[r2SCAN] VCrPd14 in P4/mmm, neutral palladium vacancy (site 5 of 5), simulation box of 32 atoms (remark: doubtful): net spin moment of the cell = 7.801 μB
[BEEF-vdW] α-TeVO4 in P21/c, Ta substituting for V, 1 in 8: net spin moment of the cell = 8.001 μB, largest spin moment on one atom = 1.743 μB
[rVV10] MnN2Cl2 in C2/m, neutral chlorine on the nitrogen site, simulation box of 35 atoms (remark: not the ground state; doubtful: the cell isn't fully relaxed): net spin moment of the cell = 37 μB, largest spin moment on one atom = 4.499 μB
[rVV10] W3MoS5Te3 in P3m1, neutral S vacancy (site 1 of 5), 36-atom cell (remark: doubtful): net spin moment of the cell = 0.118 μB, largest spin moment on one atom = 0.033 μB
[MS0] KAuTe in P63/mmc, Pb substituting for Au, 12.5% Pb (remark: doubtful: the moment doesn't fit the electron count, so bands are partly filled on this k-mesh): net spin moment of the cell = 0.555 μB, largest spin moment on one atom = 0.129 μB
[TASK] cubic rubidium hexafluorotitanate in Fm-3m, neutral titanium interstitial, simulation box of 36 atoms: net spin moment of the cell = 4 μB, largest spin moment on one atom = 1.664 μB
[r2SCAN+D3(BJ)] K2NiF4-type C2S in I4/mmm, gold dopant on a silicon site, substitution level 1/5: net spin moment of the cell = 1 μB, largest spin moment on one atom = 0.444 μB
[rVV10] zinc dibromide in P4_2/nmc, bismuth dopant on a zinc site, substitution level 1/8: net spin moment of the cell = 1 μB, largest spin moment on one atom = 0.404 μB
[PBEsol] Li2CrO2F in P-3m1, Co substituting for Li, 1 in 8 (remark: not the ground state): net spin moment of the cell = 14 μB, largest spin moment on one atom = 2.505 μB
[r2SCAN+rVV10] indium disilicate in Fd-3m, rhenium dopant on an indium site, substitution level 1/8: net spin moment of the cell = 0.000 μB, largest spin moment on one atom = 0.000 μB
[PBEsol] Ca3Pt2Ni7 in R-3m, neutral calcium vacancy (16-fold site), simulation box of 36 atoms (remark: doubtful): net spin moment of the cell = 6.31 μB
[PBEsol] Rb2SeF4Br2 in I4/mmm, neutral bromine vacancy, simulation box of 36 atoms: net spin moment of the cell = 1 μB, largest spin moment on one atom = 0.263 μB
[PBEsol] Be2Zn3SSe4 in I-4m2, neutral Zn-on-S antisite, 50-atom cell: net spin moment of the cell = 2 μB, largest spin moment on one atom = 0.212 μB
[r2SCAN0] NaLuRuH6 in F-43m, hafnium dopant on a lutetium site, substitution level 1/4 (remark: doubtful): net spin moment of the cell = 0.250 μB, largest spin moment on one atom = 0.037 μB
[r2SCAN] Sc11Ti2Cu13O26 in P1, two widely spaced dopants: net spin moment of the cell = 2 μB, largest spin moment on one atom = 0.731 μB
[GAM] Mn2NiO8, technetium dopant on a manganese site in a sheet, substitution level 1/6: net spin moment of the cell = 6 μB, largest spin moment on one atom = 1.398 μB
[r2SCAN] ZnTiNb2O8 in P2, neutral Nb vacancy (4-fold site), 24-atom cell: net spin moment of the cell = 5 μB, largest spin moment on one atom = 0.987 μB
[r2SCAN+rVV10] Rb2HgC4N4 in I4_1/amd, neutral oxygen interstitial, simulation box of 44 atoms: net spin moment of the cell = 2 μB, largest spin moment on one atom = 1.720 μB
[vdW-DF-cx] Cd4Hg2S5Se in P3m1, Bi substituting for Hg (next to 1 S and 3 Se), 1 in 6 (remark: doubtful: the moment doesn't fit the electron count, so bands are partly filled on this k-mesh): net spin moment of the cell = 0.613 μB, largest spin moment on one atom = 0.028 μB
[mBEEF] ordered Mg0.5Cd0.5S0.5Te0.5 in I2_12_12_1, arsenic dopant on a sulfur site, substitution level 1/8: net spin moment of the cell = 1 μB, largest spin moment on one atom = 0.309 μB
[LDA] strontium metaniobate in C2/m, nitrogen dopant on an oxygen site (site 1 of 3), substitution level 1/18: net spin moment of the cell = 1 μB, largest spin moment on one atom = 0.610 μB
[AK13] HfGeO4 in I41/a, Li substituting for Ge, 1 in 8: net spin moment of the cell = 3 μB, largest spin moment on one atom = 0.493 μB
[r2SCAN] ilmenite CdSnO3 in R-3, Ag substituting for Sn, 12.5% Ag: net spin moment of the cell = 1 μB, largest spin moment on one atom = 0.372 μB
[TM] wolframite nickel(II) tungstate, hydrogen dopant on an oxygen site (next to 1 Ni and 2 W), doped with 12.5% hydrogen (remark: not the ground state): net spin moment of the cell = 3 μB, largest spin moment on one atom = 1.470 μB
[LDA] ordered Ga0.875Al0.125P in Pm, neutral gallium vacancy (site 3 of 5), simulation box of 32 atoms (remark: doubtful: the moment doesn't fit the electron count, so bands are partly filled on this k-mesh): net spin moment of the cell = 1.521 μB, largest spin moment on one atom = 0.442 μB
[r2SCAN+D3(BJ)] Sr8AuP5 in I-4, neutral phosphorus vacancy (site 1 of 2), simulation box of 28 atoms: net spin moment of the cell = 1 μB, largest spin moment on one atom = 0.102 μB
[TASK] chalcopyrite ZnGeAs2 in I-42d, Ta substituting for Ge, 1 in 8: net spin moment of the cell = 0.998 μB, largest spin moment on one atom = 0.705 μB
[mBEEF] YSeO3F in P21/c, Ga substituting for Se, 1 in 4: net spin moment of the cell = 1 μB, largest spin moment on one atom = 0.318 μB
[mBJ] Al2Ti2GeO9 in C2/m, nitrogen dopant on an oxygen site (site 1 of 7), substitution level 1/18: net spin moment of the cell = 1 μB, largest spin moment on one atom = 0.617 μB
[HSE06] K4Na2AsBi in P-6m2, Se substituting for Bi, 1 in 4 (remark: doubtful): net spin moment of the cell = 0.253 μB, largest spin moment on one atom = 0.004 μB
[LDA] TiSe5 in Cmcm, bismuth dopant on a selenium site (3-fold site), doped with 3.33% bismuth (remark: doubtful): net spin moment of the cell = 0.000 μB, largest spin moment on one atom = 0.000 μB
[PBEsol] Ca4PBr5 in C2/m, germanium dopant on a phosphorus site, substitution level 1/4: net spin moment of the cell = 1 μB, largest spin moment on one atom = 0.366 μB